Calculated properties

Formula	Symmetry	System	Theory	Remark	Result
KRbS5	Cm	pressure: 4.5 GPa	HISS	-	theoretical bandgap 2.65 eV
ordered Si0.5Ge0.5	C2/m	-	PBEsol	-	cell volume per atom 21.3 A^3/atom
Rb2FCl	R-3m	-	PBEsol+D3	-	cell volume per atom 27.5 A^3/atom
Ag4Pb2S2Te3Se	P1	-	PBEsol	-	density ρ 6.474 g/cm^3; mean NN distance 2.568 Å; lattice constant a 7.190 Å; unit-cell parameter b 7.397 Å; length of lattice vector c 7.543 Å; average nearest-neighbor distance at the 4-coordinate Pb site 2.764 Å
Pt2CoFe	P4/mmm	-	vdW-DF-cx	-	net spin moment 1.35 Bohr magnetons per atom
AlCuRh2	P4/mmm	-	PBEsol	-	θ_D^el 432.8 K
MoTaS3Te	P3m1	-1% biaxial strain parallel to (0001)	OFR2	doubtful: the run may have ended in a false, metastable or unconverged electronic or spin state	net spin moment 0.00 Bohr magnetons per atom
Ba3CdO4	Cmmm	-	r²SCAN+D3(BJ)	-	electron band mass 0.35 m0
Zn4SrS5	C2/m	-	r2SCAN	doubtful	hole effective mass (harmonic mean over directions) 0.655 m0
MgYNS	P4/mmm	-	TASK	-	hole effective mass (harmonic mean over directions) 0.411 m0
CdHgZn2S4	P-42m	-	PET-OMAD-S (machine-learned potential)	-	wavenumber of the lowest-lying optical phonon at the Brillouin zone centre (negative if imaginary) 42.42 cm^-1
ordered Hg0.25Zn0.75Se	P-43m	-	r2SCAN	-	theoretical minimum direct band gap 1.083 eV
VAu	P4/nmm	on the lattice of TiAu	HSE06	-	theoretical bandgap 0.00 eV
Zr2ScZn	P4mm	-	LDA	-	cell volume per atom 19.5 A^3/atom
ordered Ba1.5Sr0.5HfS4	C2	-	r2SCAN	-	average electronic part of the relative permittivity 4.378; orientationally averaged refractive index in the long-wavelength limit 2.092
wolframite-type TaScO4	-	+2% axial strain along [100] at fixed cross-section	HSE06	-	theoretical minimum direct band gap 5.679 eV